Measurements on unstrained CdTe (zincblende, F-43m) find an electron mass of 0.1 m_e (300 K). According to DFT (PBEsol), zinc-blende CdTe [F-43m] (+1.5% biaxial strain in the (001) plane, other dimensions held) has a conduction-band effective mass of 0.05 m_0.
According to DFT (PBEsol), BaCO3 [R3m] (+4.5% uniaxial strain along [0001], other dimensions held) has a conduction-band effective mass of 0.82 m_0.
At the DFT (PBE) level, InGaAlN3 (indium gallium aluminum nitride) [P3m1, #156] shows a conduction-band effective mass of 0.12 m_0.
According to r2SCAN meta-GGA, SnSiO4 [Cmmm, #65] has a conduction-band effective mass of 0.30 m_0.
According to PBE+D3(BJ), Sr2ZnN2 (strontium zinc nitride) [I4/mmm, #139] (using the Ca2ZnN2 cell parameters) (remark: doubtful) has a conduction-band effective mass of 1.06 m_0.
According to DFT (PBE), Ga2AlN3 (gallium aluminum nitride) [P3m1, #156] has a conduction-band effective mass of 0.21 m_0.
According to DFT (PBEsol), rock-salt barium sulfide [Fm-3m, #225] ((001) biaxial strain, ε = -1%) (remark: doubtful) has a conduction-band effective mass of 0.41 m_0.
According to DFT (PBE), aluminum hydride [R-3c, #167] (under 20 GPa) has a conduction-band effective mass of 0.33 m_0.
According to GLLB-SC, HfSnS4 [I-4] has a conduction-band effective mass of 0.62 m_0.
At the PBE+D3(BJ) level, tetragonal barium peroxide (under 7.5 GPa) shows a conduction-band effective mass of 0.53 m_0.
According to DFT (PBEsol), Na2HCl [P4/mmm] has a conduction-band effective mass of 0.43 m_0.
At the DFT-LDA level, AlInSb2 [P-4m2] shows a conduction-band effective mass of 0.04 m_0.